DFT results

Calculations on Ge_Si× (site 2 of 2) in Pd6GeSi2 (P3) (simulation box of 27 atoms) with DFT (PBE) yield a mean outward shift of the defect site's first shell of neighbours of 0.041 Å and a largest shift of a host atom of 0.061 Å.
With DFT (PBE), we obtain for Ga_Al× in InGa2AlO6 (R3) (simulation box of 40 atoms) a mean outward shift of the defect site's first shell of neighbours of 0.059 Å and a largest shift of a host atom of 0.073 Å.
With DFT (PBEsol), we obtain for a neutral O vacancy in Li2O (R-3m) (under +1.6% of biaxial strain in the (111) plane, 24-atom cell) a mean outward shift of the defect site's first shell of neighbours of 0.071 Å and a largest shift of a host atom of 0.075 Å.
Calculations on V_Hg× in ordered Hg0.25Zn0.75S (P-4m2) (32-atom supercell, +1.2% in-plane biaxial strain, (001)-oriented in the ordered crystal's frame) with DFT (PBEsol) yield a mean outward shift of the defect site's first shell of neighbours of -0.180 Å and a largest shift of a host atom of 0.181 Å.
Calculations on V_O× (next to 2 Hf and 1 Ti) in ordered Hf0.5Ti0.5O2 (P21212) (simulation box of 24 atoms) with r2SCAN meta-GGA yield a mean outward shift of the defect site's first shell of neighbours of 0.035 Å and a largest shift of a host atom of 0.116 Å.
With DFT (PBEsol), we obtain for Mg_Si× in chalcopyrite magnesium silicon nitride (I-42d) (simulation box of 32 atoms) a mean outward shift of the defect site's first shell of neighbours of 0.256 Å and a largest shift of a host atom of 0.265 Å.
Calculations on a neutral N vacancy in theta-TaN (P-6m2) (36-atom cell) with r2SCAN meta-GGA yield a mean outward shift of the defect site's first shell of neighbours of 0.010 Å and a largest shift of a host atom of 0.014 Å.
With DFT (PBE), we obtain for a neutral Ta vacancy (3-fold site) in Ta2NbCN2 (P1) (36-atom cell) a mean outward shift of the defect site's first shell of neighbours of 0.137 Å and a largest shift of a host atom of 0.194 Å.
Calculations on V_Sb× in In3GaAs2Sb2 (P-4m2) (simulation box of 32 atoms) with DFT (PBE) yield a mean outward shift of the defect site's first shell of neighbours of -0.137 Å and a largest shift of a host atom of 0.539 Å.
Calculations on a neutral Ti vacancy in HfZrTiN3 (P3m1) (24-atom cell) with r2SCAN meta-GGA yield a mean outward shift of the defect site's first shell of neighbours of 0.100 Å and a largest shift of a host atom of 0.105 Å.
With DFT (PBEsol), we obtain for V_Al× (10-fold site) in BaFe2Al9 (P6/mmm) (simulation box of 24 atoms) a mean outward shift of the defect site's first shell of neighbours of 0.005 Å and a largest shift of a host atom of 0.080 Å.
With DFT-LDA, we obtain for V_Si× (next to 1 Co and 3 Ni) in Co2NiSi6 (P-3m1) (simulation box of 36 atoms) a mean outward shift of the defect site's first shell of neighbours of -0.016 Å and a largest shift of a host atom of 0.052 Å.